Formula; Symmetry; Case; Theory; Remark; Result
gaseous Cu(OH); -; name: hydroxocopper; binary-encounter-Bethe (BEB) theory on Hartree-Fock orbitals with an ωB97M-V threshold; "not checked against measurements; Hartree-Fock's electronic state may differ from DFT's"; "electron-impact TICS at 70 eV 5.14 Å²; electron-impact TICS at 100 eV 5.41 Å²; electron-impact TICS at 200 eV 5.08 Å²; electron-impact TICS at 500 eV 3.57 Å²; electron-impact TICS at 1000 eV 2.36 Å²"
α-aluminum oxide; R-3c; C_O–N_O complex, defect charge of +3; r2SCAN; such values missed their lab check; "initial-state ΔBE(O 1s) vs. defect-free crystal (single atom at r = 1.9 Å from defect center) 3.61 eV; initial-state ΔBE(O 1s) vs. defect-free crystal (single atom at r = 2.4 Å from defect center) 1.56 eV; initial-state O 1s BE shift vs. pristine bulk (one atom at 2.5 Å from the defect center, lower-valued of 2 distinct environments there) 1.09 eV; initial-state chemical shift of the oxygen 1s binding energy, referenced to the perfect lattice, for the atom with the higher value of 2 distinct kinds lying 2.5 Å from the centre of the defect 1.54 eV; initial-state ΔBE(O 1s) vs. defect-free crystal (single atom at r = 2.8 Å from defect center) 1.31 eV; initial-state ΔBE(O 1s) vs. defect-free crystal (single atom at r = 3.0 Å from defect center) 1.60 eV"
zb-Al0.67Sc0.33N:O (6.25% of anion sites) with compensating cation vacancies (2.08% of cation sites); -; zero stress, one Al31Sc16N45O3 special quasirandom structure (SQS); r2SCAN+rVV10; -; "effective coordination number of O 2.8; average bond distance of O to its bonded neighbors 1.839 Å"
amorphous mixed oxide of indium, gallium and zinc in the atomic proportions 4:2:3; -; "Zn atom (bonded to 4 O; 3.94 Å from the defect) at an O vacancy (charge 0; the missing O was bonded to 2 In and 2 Ga; nearest metals Ga at 1.5 Å, Ga at 1.9 Å, In at 2.4 Å, In at 2.5 Å and Zn at 3.5 Å)"; HSE06 on r2SCAN geometries; "such values missed their lab check; a learned potential made the glass; it may ionize in a larger cell"; ⁶⁷Zn NMR quadrupolar coupling parameter C_Q 22.4 MHz
the gas-phase dissociative ionization e⁻ + CH2FCl → CH2F⁺ + Cl + 2 e⁻; -; -; ωB97M-V//ωB97X-D3(BJ); -; thermodynamic threshold (T = 0 K) 12.58 eV
zircon-type hafnium silicate; -; La_Hf; DD-RSH-CAM; "may be too shallow; a charge may not be stable; this method missed its lab check on levels"; "zero-phonon line for electron capture in charge state 0 7.46 eV; Franck–Condon shift for electron capture at charge 0 1.41 eV; mean phonon energy E_ph for capture of an electron by the 0 charge state 83 meV; lower bound on the Huang–Rhys factor S for electron capture in charge state 0 16.9; configuration-coordinate crossing-point barrier for electron capture by the 0 charge state 6.47 eV; photoluminescence peak energy for radiative recombination of a conduction-band electron with the defect in charge state 0 6.04 eV"
hydrogenated amorphous SiCN with 39 atomic percent hydrogen (simulated as Si36N22C28H54); -; one Ne atom, at the diffusion bottleneck of one supercell, ring containing 13 Si, 10 C and 3 N, centred 2 Å from the nearest atom of the undistorted network, closest approach Ne···H 2.12 Å; transition-state theory on r2SCAN+rVV10; "not checked against measurements; the glass is a bond-switching model; uncertain by an order of magnitude or more; a real film may be far more permeable"; "log10 permeability coefficient (mol m⁻¹ s⁻¹ Pa⁻¹) for that cell at 25 °C, dilute gas -16.4; log10 permeability coefficient (mol m⁻¹ s⁻¹ Pa⁻¹) for that cell at 200 °C, dilute gas -15.3; log10 permeability coefficient (mol m⁻¹ s⁻¹ Pa⁻¹) for that cell at 400 °C, dilute gas -14.8"
CH3NC(ads) on Ir(111); -; -; rev-vdW-DF2; -; "shortest C–Ir bond length between adsorbate and surface 1.89 Å; longest C–N bond in the adsorbed species 1.41 Å; d(C–H) in the adsorbate 1.10 Å"
the gas-phase reaction AlH2(SiMe3) → AlH + SiHMe3; -; -; CCSD(T)//PBE0-D3(BJ); not checked against measurements; single-step barrier height in enthalpy at 298 K 159.1 kJ/mol
reaction Al(N(CH3)2)2(acac)* → Al(N(CH3)2)(acac)* + N(CH3)2* on Al-terminated θ-CuAl2(001); -; acac: acetylacetonate; rev-vdW-DF2; -; "transition-state Al–N bond length for the bond being broken 2.81 Å; magnitude of the imaginary vibrational wavenumber at the saddle point, slab kept rigid 70 cm^-1; net QTAIM charge on the adsorbate in the transition state -1.26 e; ZPE correction to E_a,fwd 0.00 eV"
S substituting for Si at the coincidence interface of C54 TiSi2(001) with Si-terminated 3C-SiC(111); -; solute density one per 0.59 nm², 3:7 coincidence cell, 10.7° rotation, SiC strained by 1.6% and 1%, cell setting with a shortest and c longest; PBEsol; "not checked against measurements; an idealized interface, with no sites tried inside the SiC"; solute segregation energy to the energetically preferred site from a substitutional site in bulk TiSi2 (negative if bound) -0.34 eV
the second transition state in the aqueous cleavage of the Si-O bond of Si(CH2SiH3)(OH)2-OSiH3 (a cluster model of a low-k film or a silane's monolayer) by H3PO4; -; "3 further explicit waters, etchant at 1 mol/L, associative path; at this point: H transfer"; ωB97M-V/SMD//B3LYP-D4; -; "Wiberg bond order between the central Si and the leaving O 0.58; partial charge on the central Si from IAO population analysis 1.79 e; IAO atomic charge on the departing O atom -1.04 e"
H2 on Si-terminated C54-TiSi2(111); -; -; rev-vdW-DF2; this method missed its lab check on binding energies; "harmonic ΔG_ads at 200 °C, 10 Pa 0.62 eV; harmonic ΔG_ads at 300 °C, 10 Pa 0.74 eV; harmonic ΔG_ads at 400 °C, 10 Pa 0.87 eV"
solid Co(SiF3)(CO)4; -; molecular crystal, space group Cmce, 4 formula units per primitive cell; rev-vdW-DF2; this method missed its lab check on differences between like compounds; zero-point energy change on sublimation -2.5 kJ/mol
vacuum-separated HfO2 (100) slab containing 7 cation layers and constructed from the monoclinic structure (space group P21/c); -; before adsorption; r2SCAN+rVV10; not checked against measurements; "mean cation–anion bond length in cation layer 1 (numbered from the higher-vacuum-level side) 2.074 Å; mean cation–anion bond length in cation layer 2 (numbered from the higher-vacuum-level side) 2.121 Å; mean cation–anion bond length in cation layer 3 (numbered from the higher-vacuum-level side) 2.126 Å; mean cation–anion bond length in cation layer 4 (numbered from the higher-vacuum-level side) 2.126 Å; mean cation–anion bond length in cation layer 5 (numbered from the higher-vacuum-level side) 2.123 Å; mean cation–anion bond length in cation layer 6 (numbered from the higher-vacuum-level side) 2.140 Å"
gas-phase reaction GeMe3(hmds) → GeMe3 + hmds; -; hmds: bis(trimethylsilyl)amido; ωB97M(2)//PBE0-D3(BJ); not checked against measurements; BDE at 298 K 390.2 kJ/mol